Calculations on the complex formed by P replacing N and a Be interstitial defect in gallium(III) nitride (GaN) (Cs geometry, charge q = +2) with DFT (r2SCAN) yield an average distance between the defect Be atom and 3 neighboring N atoms of 1.699 Å and a total spin moment m_spin of 0 μB.